First-principles data

compound	space group	system	method	remark	surface energy σ [J m-2]	measured
pyrite CuS2	-	(001) facet, film 8.7 angstroms in thickness	r2SCAN+D4	doubtful: it includes the strain energy of another functional's geometry	0.5	-
c-BP	-	(110) facet, film 20.8 angstroms in thickness	PET-OMat-S (machine-learned potential)	-	1.9	-
rutile SnO2	P42/mnm	(001) surface, 8.0 Å film	SevenNet-0+D3(BJ) (machine-learned potential)	-	2.0	-
tetragonal SiS2	I-42d	(110) surface, 11.7 Å film	r²SCAN	-	0.7	-
orthorhombic Al2N3Y	Cmc21	(110) facet, film 15.0 angstroms in thickness	GGA-PBE	doubtful: it includes the strain energy of another functional's geometry	1.6	-
GeSe2	I-42d	(110) surface, 12.9 Å film	r2SCAN+D3(BJ)	doubtful: it includes the strain energy of another functional's geometry	0.6	-
Fe	Fm-3m	(110) surface, 7.2 Å film	GGA-PBEsol	doubtful	3.6	Fe (δ, Im-3m): mean surface energy 2.08 J/m² (solid at melting point)
trigonal SeSn3Te2	P-3m1	(11-20) facet, film 6.7 angstroms in thickness	r²SCAN	doubtful: it includes the strain energy of another functional's geometry	0.5	-